Calculations on Mn2SiMoC4 in #156 with LDA yield a density of states within about 0.2 eV of the Fermi energy of 0.561 states/eV per atom, a spin polarization near the Fermi level of -12.73 % and a largest local spin magnetic moment μ_spin of 2.646 μB.

Calculations on PbZn4Te3Se2 in C2/m with PBEsol+D3(BJ) yield a density of states within about 0.2 eV of the Fermi energy of 0.176 states/eV per atom.

Calculations on Ba4Pt in Pm-3m with r2SCAN yield a density of states within about 0.2 eV of the Fermi energy of 0.755 states/eV per atom, a ħω_p (directional average) of 2.631 eV and a direction-averaged resistivity scaling figure of merit (ρ0λ) of 29.67 10⁻¹⁶ Ω m².

Calculations on VMoSSe3 in #156 (with the lattice vectors of NbMoSSe3) with optB88-vdW yield a density of states within about 0.2 eV of the Fermi energy of 0.224 states/eV per atom, a spin polarization near the Fermi level of -56.16 % and a largest local spin magnetic moment μ_spin of 0.915 μB.

Calculations on ScHfPtPd in #216 with optB88-vdW yield a density of states within about 0.2 eV of the Fermi energy of 0.821 states/eV per atom and a ⟨vF⟩ of 4.681 10⁵ m/s.

With WC, we obtain for B2 RhZn a density of states within about 0.2 eV of the Fermi energy of 0.779 states/eV per atom, a ⟨vF⟩ of 4.737 10⁵ m/s, a ħω_p (directional average) of 7.080 eV and a direction-averaged resistivity scaling figure of merit (ρ0λ) of 7.382 10⁻¹⁶ Ω m².

With PBEsol+SOC, we obtain for Ta2Nb3C2N3 in P-6m2 a density of states within about 0.2 eV of the Fermi energy of 0.434 states/eV per atom.

With rev-vdW-DF2, we obtain for NiBi2 in C2/m a density of states within about 0.2 eV of the Fermi energy of 0.509 states/eV per atom.

With r2SCAN, we obtain for Hf4InPC2 in #187 a density of states within about 0.2 eV of the Fermi energy of 0.344 states/eV per atom.

Calculations on V3WSi2C2 in #156 with PBEsol yield a density of states within about 0.2 eV of the Fermi energy of 0.613 states/eV per atom, a Voigt–Reuss–Hill shear modulus of 122.0 GPa, a Young's modulus E in the Hill approximation of 310.6 GPa, an elastic modulus C11 of 338.6 GPa, an elastic modulus C12 of 140.4 GPa and an elastic modulus C13 of 190.1 GPa.

Calculations on ZrVSe2Te2 in #10 (with the lattice vectors of ZrHfSe2Te2) with HSE06 yield a density of states within about 0.2 eV of the Fermi energy of 0.328 states/eV per atom, a spin polarization near the Fermi level of 44.08 % and a largest local spin magnetic moment μ_spin of 1.905 μB.

With r2SCAN, we obtain for Nb2MoAl in P42/mmc a density of states within about 0.2 eV of the Fermi energy of 1.041 states/eV per atom.